First-principles data

Compound	Symmetry	System	Method	Remark	Result
Hf2WTiO8	C2	N substituting for O (next to 2 Hf and 1 W), 1 in 24	DFT (PBEsol)	-	N(E) within ~0.4 eV of E$_{F}$ 0.405 states/eV per atom; spin polarisation near the Fermi level 38.00 %; M$_{tot}$ per cell 2.964 μ_B; largest local magnetic moment (spin contribution) 0.593 μ_B
strontium oxychloride	P6$_{3}$mc	neutral Cl vacancy (V$_{Cl}$) (4-fold site), 44-atom simulation cell, with respect to the elemental phases	DFT (PBEsol)	-	ΔE$_{f}$ 4.51 eV
La2Sc2Bi2P	I4/mmm	(100) surface, 9.7 Å film	DFT (r2SCAN)	-	N(E) within ~0.2 eV of E$_{F}$ 1.088 states/eV per atom
CaTi2WO8	C2/m	-	DFT (r2SCAN)	-	average volume per atom 12.0 Å³/atom
Al$_{2}$Ga$_{2}$NP$_{3}$	P3m1	-	SOGGA11-X	-	calculated widest gap in the density of states around E$_{F}$ 2.661 eV; calculated ε(lowest unoccupied) − ε(highest occupied) 2.661 eV
PtIr$_{3}$	C2/m	Ni-on-Pt substitution (Ni$_{Pt}$), sublattice concentration 1/9	DFT (PBEsol)	-	N(E) within ~0.4 eV of E$_{F}$ 1.091 states/eV per atom
IrGe2	Fm-3m	neutral Ge vacancy, 24-atom cell, Ge-rich	LAK	doubtful: it includes the strain energy of another functional's geometry	ΔE$_{f}$ 0.81 eV
SnAuPd	I4mm	(110) surface plane, 7.5 Å thin film	hybrid DFT (HSE06)	doubtful	work function 4.52 eV
FeNi5	P4/mmm	(110) surface, 10.4 Å film	HSEsol	doubtful: the run may have ended in a false, metastable or unconverged electronic or spin state	largest local magnetic moment (spin contribution) 3.405 μ_B
Te$_{2}$O$_{3}$F$_{2}$	P$\bar{1}$	P-on-O substitution (P$_{O}$) (site 3 of 3), sublattice concentration 1/12	r²SCAN+D3(BJ)	-	M$_{tot}$ per cell 1 μ_B; largest local magnetic moment (spin contribution) 0.554 μ_B
Ga$_{4}$InBP$_{6}$	P3m1	-	DFT (r2SCAN)	-	lattice constant a 3.810 Å; c 18.82 Å
Mn$_{2}$CuSe$_{4}$	Fd$\bar{3}$m	neutral Mn-on-Cu antisite defect (Mn$_{Cu}$), 28-site supercell	PBEsol+DMFT	-	largest long-lived d-shell local moment in the paramagnetic state 4.153 μ_B; largest equal-time local magnetic moment of any d shell 4.239 μ_B
Mg2CuAl	-	(0001) film, about 13 Å thick (on the ordered crystal's own axes), with Zn for the outermost Mg	DFT (r2SCAN)	-	N(E) within ~0.2 eV of E$_{F}$ 0.283 states/eV per atom
AlTaSi	-	(0001)-oriented film, thickness of about 11 Å, with substitution of the outermost Al by Ga	DFT (r2SCAN)	-	work function 3.90 eV
Al$_{6}$CuLa$_{2}$Si$_{4}$	R$\bar{3}$m	(10$\bar{1}$1) surface plane, 7.2 Å thin film	WC	doubtful: it includes the strain energy of another functional's geometry	surface formation energy 1.30 J m-2
Ga$_{4}$NP$_{3}$	P3m1	(11$\bar{2}$0) surface plane, 5.5 Å thin film	hybrid DFT (HSE06)	-	calculated bandgap 2.02 eV
ZnAg$_{2}$F$_{5}$	Cc	Cd-on-Zn substitution (Cd$_{Zn}$), sublattice concentration 1/4	MACE-MPA-0 (machine-learned potential)	-	substitution energy E$_{sub}$ 0.22 eV
Y2Cu4GaAl3	P-4m2	Si substituting for Ga, 1 in 4	DFT (r2SCAN)	-	lattice constant a 4.090 Å; c 10.11 Å; average bond length at the dopant site (4 nearest neighbors) 2.400 Å; relative change in volume per atom -0.577 %
Pd2Se3	R-3c	(0001) surface, 8.2 Å film	DFT (PBEsol)	-	work function 5.18 eV
NiPd$_{3}$Se$_{8}$	C2/m	S-on-Se substitution (S$_{Se}$) (site 2 of 3), sublattice concentration 1/24	r²SCAN+D3(BJ)	-	lattice constant a 9.778 Å; cell length b 7.385 Å; c 8.031 Å; average bond length at the dopant site (3 nearest neighbors) 2.372 Å; relative change in volume per atom -0.430 %
Mg$_{6}$SSe$_{5}$	C2/m	-	hybrid DFT (HSE06)	-	B$_{0}$ 69 GPa
TaPd	P4/nmm	-	r²SCAN+SOC	-	N(E) within ~0.4 eV of E$_{F}$ 0.563 states/eV per atom
Mn$_{6}$V$_{5}$Ge	Cmmm	(010) surface plane, 6.0 Å thin film	DFT (PBEsol)	doubtful	surface formation energy 3.58 J m-2
W$_{2}$NCl$_{8}$	P$\bar{1}$	F-on-Cl substitution (F$_{Cl}$) (site 4 of 4), sublattice concentration 1/24	DFT (r2SCAN)	-	N(E) within ~0.4 eV of E$_{F}$ 0.454 states/eV per atom
CuCo$_{2}$Ca$_{2}$O$_{5}$	Amm2	-	MACE-MPA-0 (machine-learned potential)	-	highest zone-center phonon frequency of the computed cell 495.4 cm-1
Pd$_{9}$Nb$_{2}$Y	I4/mmm	Co-on-Pd substitution (Co$_{Pd}$) (site 1 of 4), sublattice concentration 1/18	DFT (PBEsol)	-	substitution energy E$_{sub}$ 1.91 eV
Ga$_{2}$In$_{2}$N$_{3}$As	P3m1	(11$\bar{2}$0) surface plane, 8.9 Å thin film	hybrid DFT (HSE06)	-	calculated bandgap 0.52 eV
AlTi$_{2}$C MAX phase	P6$_{3}$/mmc	Ge-on-C substitution (Ge$_{C}$), sublattice concentration 1/8	vdW-DF-cx	doubtful: it includes the strain energy of another functional's geometry	substitution energy E$_{sub}$ 3.89 eV
Al$_{2}$Pt$_{2}$MgCa	P$\bar{3}$m1	(10$\bar{1}$0) surface plane, 3.8 Å thin film	DFT (r2SCAN)	-	average nearest-neighbor distance ⟨d$_{NN}$⟩ 2.543 Å; film thickness t from the outermost nuclear positions 3.394 Å; smallest interatomic separation 2.380 Å
Al$_{2}$In$_{4}$P$_{3}$As$_{3}$	P3m1	neutral In-on-P antisite defect (In$_{P}$) (site 1 of 3), 48-site supercell	DFT (PBEsol)	doubtful	M$_{tot}$ per cell 0.213 μ_B; largest local magnetic moment (spin contribution) 0.025 μ_B
SnAgBaNaSe$_{4}$	I$\bar{4}$	(100) surface plane, 11.1 Å thin film	DFT (r2SCAN)	-	calculated bandgap 1.78 eV
Hf3ZrC2Sn2	P3m1	neutral C vacancy (next to 3 Hf and 3 Zr), 32-atom cell, from the pure elements	MACE-MPA-0 (machine-learned potential)	-	ΔE$_{f}$ 3.17 eV